Calculated properties

Crystal & Space group & Case & Method & Remark & Result \\
\hline
In-Zn-O in the amorphous phase (In:Zn at. ratio 1:5) & - & O atom (neighbours Zn at 2.04 Å (which has 5 O), Zn at 2.05 Å (4 O), In at 2.22 Å (6 O), In at 2.31 Å (5 O), In at 2.61 Å (6 O); H at 2.25 Å; 2.25 Å from the defect) at interstitial H (charge 0; as H on metal; nearest metals Zn at 1.7 Å, Zn at 2.2 Å, Zn at 2.6 Å, In at 2.6 Å and Zn at 2.6 Å) & LAK on r²SCAN geometries & a learned potential made the glass; this form is never the stable one in HSE06 & ¹⁷O isotropic hfcc -36.5 MHz; principal ¹⁷O hyperfine coupling constant of smallest magnitude -21.2 MHz; principal ¹⁷O HFCC (middle in magnitude) -21.3 MHz; ¹⁷O hyperfine tensor eigenvalue of greatest magnitude -67.1 MHz \\
gaseous P(SiH3)2⁺ & - & singlet, rearranged, cation of: bis(silyl)phosphorus & ωB97X-D3(BJ) & - & d$_{min}$(P–Si) 2.097 Å \\
amorphous SiO2 with 4.1 OH per nm² & - & etch step (*O)2SiF2 + H2(g) → (*O)SiHF2 + *OH (H2 breaking the Si-O back bond; once the site has reacted with 1 HF), at the Si that starts bonded to F at 1.57, F at 1.58, O at 1.60 and O at 1.61 Å, whose 1.61 Å bond breaks, 1.45 nm² cell & HSE06-D3(BJ)//r²SCAN+rVV10 & r2SCAN+rVV10 missed its lab check on barriers; one patch of a glass that a learned potential made; one site of one small amorphous model; the surface is metastable, as it has a lower form & reaction barrier measured from the adsorbed initial state 2.35 eV; barrier height relative to the separated reactants 2.29 eV; backward barrier 1.60 eV \\
Cl-covered Si(001)-2×1, strained by −3.0% in its plane & - & reaction SiH4(g) + Cl* → H* + SiH3Cl(g) (exchange with a surface group; the two bonds swap partners) at a surface Si atom, 2.22 nm² cell & transition-state theory on ωB97M-V//r²SCAN+rVV10 & not checked against measurements & log10 of the gas-surface reaction rate in s⁻¹ per free site at a reactant gas pressure of 1 Torr and 400 °C -9.8; log10 of the gas-surface reaction rate in s⁻¹ per free site at a reactant gas pressure of 1 Torr and 600 °C -6.8; log10 of the gas-surface reaction rate in s⁻¹ per free site at a reactant gas pressure of 1 Torr and 800 °C -4.9; log10 of the gas-surface reaction rate in s⁻¹ per free site at a reactant gas pressure of 1 Torr and 1000 °C -3.6 \\
the aqueous cleavage of the Si-N bond of Si(NH2)2(OH)-NHSiH3 (a cluster model of silicon nitride) by H3PO4 & - & 3 further explicit waters, etchant at 1 mol/L, associative path & B3LYP-D4/C-PCM & this method missed its lab check; probably overstates the barrier, as another protonated group would leave first; ωB97M-V's Si-N barriers are far below those from measured etch rates & increase in Gibbs energy at 25 °C across the pair of points setting the barrier in ωB97M-V 52.1 kJ mol⁻¹ \\
δ-ZnCl$_{2}$ (100) slab & - & ligand transfer Cl* + H(Me2amd) → Me2amd* + HCl (Me2amd = N,N'-dimethylacetamidinate), which hands Me2amd to a top Zn atom (originally bonded to 4 Cl), 1.82 nm² cell & r²SCAN+rVV10 & not checked against measurements & ΔE$_{ads}$ before reaction (negative if bound) -1.11 eV; reaction energy from the separated reactants to the separated products, in the surface's lowest form found 0.29 eV \\
HF$_{2}$⁻-induced B–O cleavage of the anionic cluster [B(OH)F$_{2}$-OSiH$_{3}$]⁻ (a borosilicate glass model) in water & - & 3 further explicit waters, etchant at 1 mol/L, dissociative path & ωB97M-V/SMD//B3LYP-D4 & this method missed its lab check; continuum solvation is poor at so high a charge & electronic energy of the reactant complex relative to the isolated reactants -41.3 kJ mol⁻¹; electronic energy of the first transition state relative to the separated reactants (B-O breaks and H transfer) 26.0 kJ/mol; electronic energy of the intermediate relative to the separated reactants (with the bond broken and nothing in its place) 28.2 kJ/mol; electronic energy of the post-reactive complex measured from the reactants at infinite separation -55.9 kJ mol⁻¹ \\
Zn$_{4}$SeS$_{3}$ & P$\bar{4}$3m & arsenic atom occupying a selenium lattice site, an ordered alloy & HSE & not checked against measurements & emission FWHM at room temperature for electron capture in charge state 0 0.39 eV \\
rutile-phase TiO$_{2}$ containing 2 Al in place of Ti and 1 vacant O site per 16 formula units & - & lowest arrangement found, (001) film at +2% biaxial strain, space group Cm, the ideal rutile cell's axes a ≤ b & GGA-PBEsol & not checked against measurements; the rutile cell can't hold a distortion that may lower it; undoped rutile TiO2 comes out much too soft; includes local shifts around the defects & avg. Ti polar shift ∥ a 0.028 Å; b component of the average Ti polar displacement 0.028 Å; average polar shift of Ti in the c direction 0.052 Å \\
gas-phase dissociative electron attachment e⁻ + AlCl2(SMe) → AlCl2 + SMe⁻ & - & - & PBE0-D3(BJ)//ωB97X-D3(BJ) & not checked against measurements & thermochemical threshold E$_{th}$(0 K) 1.96 eV \\
Ir–H bond in gas-phase IrH & - & - & B2GP-PLYP-D3(BJ)//ωB97X-D3(BJ) & not checked against measurements; includes a large, rough spin-orbit shift & BDE at 0 K 2.95 eV \\
zinc(II) selenide & - & silicon atom occupying a selenium lattice site & r²SCAN with HSE06 band edges & may be too deep; a charge may not be stable; the host's gap may be too narrow & (+1/+2) CTL above the VBM 0.34 eV; (+1/+2) CTL below the CBM 2.08 eV; (0/+1) CTL above the VBM 0.49 eV; (0/+1) CTL below the CBM 1.93 eV \\
MoS$_{2}$ monolayer with an O adatom density of 11.5 nm⁻² & - & 1.40 nm² cell & r²SCAN+rVV10 & a rebuilt layer, which a real surface needn't reach & Bader charge before modification (mean), lifted surface Mo bonded to 5 added O 1.33 e; mean Bader charge on the modified surface, lifted Mo bonded to 5 added O 2.74 e \\
ClF3 adsorbed on bare Mo(110) & - & coverage 0.89 per nm², reacted: split into Cl (on Mo) and 3 × F (on Mo), 3 Cl-F bonds opened & rev-vdW-DF2 & - & shortest bond from adsorbate Cl to surface Mo 2.49 Å \\
otherwise H-covered 4H-SiC(000-1) with bilayer steps & - & band of the bend of CH bonded to three Si (2 modes per cell) at the reacting site after the step SiH4(g) → SiH3* + H* (at an atom of a step's edge and the lower terrace's nearest (bare Si and bare C); with very narrow terraces), 2.6 nm² cell & r²SCAN+rVV10 & not checked against measurements; the product may have lower forms & infrared intensity per cell for polarization perpendicular to the surface 2.9 km/mol \\
clean NiAl(110) & - & W atom (in F5W; bonded to 5 F, and to Ni of the surface) of reacted WF6 (split into F5W (on Al and Ni) and F (on Al)), coverage 1.08 per nm² & r²SCAN ΔSCF on r²SCAN+rVV10 geometries & its lab check passed, but had no case like this; its calibration, in a metal, may not carry over; other products may be lower; less sure for a transition metal in a compound & binding energy E$_{b}$ of the tungsten 4f7/2 level with respect to the Fermi energy after calibration to one experimental line 33.51 eV \\
F/NH-terminated β-Si$_{3}$N$_{4}$(0001) (6.0 F/nm², 6.0 NH/nm²) & - & reaction Si* + F* + HCl(g) → SiCl* + HF(g) at a top Si atom (originally bonded to 3 N and 1 F), 1.50 nm² cell & rev-vdW-DF2//r²SCAN+rVV10 & not checked against measurements & reaction energy of the ligand's uptake 0.59 eV \\
VO$_{2}$(H$_{2}$O)$_{4}$+ + C$_{3}$H$_{4}$O$_{4}$ = VO$_{2}$(C$_{3}$H$_{4}$O$_{4}$)(H$_{2}$O)$_{3}$+ + H$_{2}$O (aqueous) & - & ligand, in any protonation state: malonate & ωB97M-V/SMD//B3LYP-D4 with 12 explicit outer waters & not checked against measurements, and ωB97M-V/SMD's mean absolute error on binding constants is 1.8 log units & log10(K$_{eq}$) at T = 25 °C -3.5; ΔG°_rxn(25 °C) 20.0 kJ mol⁻¹ \\
OSiO* → SiO* + O* on Ni/Si-terminated NiSi(111) & - & - & harmonic transition-state theory on RPBE//rev-vdW-DF2 & the barrier may be too low, as DFT didn't follow the whole path & log10 of the forward rate constant in s⁻¹ at 200 °C 8.2; log10 of the forward rate constant in s⁻¹ at 300 °C 9.0; log10 of the forward rate constant in s⁻¹ at 400 °C 9.5; log10 k$_{b}$ (s⁻¹ per site, unit coverages) at 300 °C 6.9 \\
Cl_O defect in a-In-Ga-Zn-O with a cation ratio of In:Ga:Zn = 2:2:1 & - & at an O site originally bonded to Ga at 1.86 Å, In at 2.09 Å, In at 2.23 Å, Fermi level at the conduction band minimum, against ½Cl2 and ½O2 & HISS & a learned potential made the glass; not checked against measurements; one site in one model; the ion has left its site, so it's more like an interstitial near a neutral vacancy & formation energy in charge state -1 2.00 eV \\
baddeleyite (zirconium oxide) & - & hydrogen atom occupying an oxygen lattice site, threefold O site, charge +1, no free-carrier scattering, 1e20 defects/cm³, axes a < b < c & PBEsol (partly with r²SCAN force constants) + T-matrix and Boltzmann transport & the same calculation in r2SCAN missed its lab check on dopants that give free carriers; the defect's scattering is probably a little low; the host's anharmonic force constants fit less well than usual & lattice thermal conductivity along the a axis at room temperature 9.87 W/m·K; phonon thermal conductivity in the b direction at room temperature 11.7 W/m·K; lattice thermal conductivity κ$_{L}$ along c* at room temperature 8.79 W/m·K \\
CsCl-type RuSi & Pm-3m & - & RPBE & not checked against measurements & square of the Drude plasma energy, (ħω_p)² 32.0 eV² \\
gaseous Co(acac)⁺ & - & quartet, cation of: (acetylacetonato)cobalt & ωB97X-D3(BJ) & - & zero-point energy 3.089 eV \\
nickel disilicide & - & densely packed step exposing a triangular microfacet (step B) on the (111) facet, fluorite structure, unreconstructed, terrace ending in a whole Si-Ni-Si layer, one layer high, from the vicinal (553) surface with terraces 14.3 Å wide, second lowest-energy edge termination in PBEsol at midway chemical potentials, whose least coordinated atom is Ni with 4 neighbours, with 1 fewer Si atom per period than the crystal and its terraces would have & RPBE on rescaled PBEsol geometries & the same calculation in r2SCAN+rVV10 missed its lab check & ledge energy per edge period with μ at the mean of its pure-element bounds 515 meV; formation energy per unit length of step edge (chemical potentials centered between the pure-element bounds) 133.0 meV/Å; step formation energy per period in the Ni-rich limit (μ_Ni of pure Ni) 281 meV; step formation energy per period in the Si-rich limit (μ_Si of pure Si) 749 meV \\